Simulation summary

formula & symmetry & case & functional & remark & result & observed \\
\hline
ZnO & F-43m & +3% uniaxial strain along [111] & GGA-PBEsol & - & lattice constant a 4.577 Å; density 5.642 g/cm³; mean distance to the nearest neighbour 1.981 Å; shortest distance from Zn to its first shell of neighbours 1.981 Å; longest distance from Zn to its first shell of neighbours 1.986 Å; mean transverse strain -0.908 % & unstrained ZnO (zinc-blende, F-43m): a = 4.47 Å; unstrained ZnO (zincite, P63mc): density = 5.61 g/cm³ \\
YGaN2 & R-3m & on the lattice of YInN2 & GGA-PBEsol & without LO-TO splitting & top optical phonon 496 cm⁻¹ & - \\
Ga₂AlIn₃P₆ & P31m, No. 157 & - & GGA-PBE & - & energy of formation -0.32 eV per atom & - \\
ZnMg₂O₃ & P6̄m2, No. 187 & (0001)-plane biaxial strain: +1% & r²SCAN & - & mean electron mass 0.33 electron masses & - \\
AlMo₃ & Immm, No. 71 & [010], [001] shear strain component = +3% & DFT-LDA & - & density of states within about 0.2 eV of the Fermi level 0.723 states/eV per atom; mean Fermi velocity 3.906 10⁵ m/s; energy relative to the unstrained cell 3.285 meV/atom; shear stress 2.346 GPa & - \\
hexagonal close-packed metallic rhodium & - & - & GGA-PBE & - & density 12.13 g/cm³; mean distance to the nearest neighbour 2.698 Å; lattice constant a 2.725 Å; lattice constant c 4.383 Å; mean distance from the Rh site to its 12 nearest neighbours 2.711 Å & Rh (Fm-3m): density = 12.41 g/cm³ (wrought metal) \\
ordered Sn₀.₅Ge₀.₅Se₀.₅Te₀.₅ & P4mm, No. 99 & +1.5% uniaxial strain parallel to [100] & GGA-PBEsol & - & volume 27.1 Å³ per atom & - \\
BeHgZnTe3 & Cm & - & MACE-MPA-0+D3(BJ) (machine-learned potential) & - & energy of formation -0.23 eV per atom & - \\